Compound  Symmetry  System  Theory  a-axis ρ₀λ figure of merit in the constant-mean-free-path approximation [×10⁻¹⁶ Ω m²]  c-axis ρ₀λ figure of merit in the constant-mean-free-path approximation [×10⁻¹⁶ Ω m²]  Product of bulk resistivity and electron mean free path ρ0λ (constant λ, conductivity averaged over directions) [×10⁻¹⁶ Ω m²]
Ir7La2  R-3m, rhombohedral  r2SCAN structure  HSE06 hybrid DFT  14.0  26.3  16.6